First-principles data

| crystal | symmetry | case | theory | remark | theoretical minimum direct band gap [eV] | measured |
|---|---|---|---|---|---|---|
| Ge3SO6 | Cmcm | at 2 GPa | HSE06@PBE | - | 3.950 | - |
| trigonal GaIn5P6 | P3m1 | +1.5% axial strain along [0001] at fixed cross-section | SCAN | - | 0.760 | - |
| orthorhombic ordered Ge0.5Si0.5O2 | Cmmm | +2% (001) biaxial strain, out-of-plane dimension fixed | GW (G0W0 from PBE) | - | 4.978 | - |
| AuCNS | P63mc | - | GW (G0W0 from PBE) | - | 1.904 | - |
| orthorhombic ordered Na2AgSb0.5As0.5 | Amm2 | - | HSE06@PBE | - | 1.141 | - |
| rock-salt ScN | Fm-3m | - | HSE06 | doubtful: the step to a band edge, which was taken from another method's bands, may not hold here | 2.027 | smallest direct gap 2.1 eV (rock-salt) |
| InI | Cmcm | at 1.5 GPa | HSE06@PBE | - | 1.525 | - |
| rhombohedral ordered Cd0.5Zn0.5S | R3m | -1% biaxial strain parallel to (10-10) | PBEsol | - | 1.270 | - |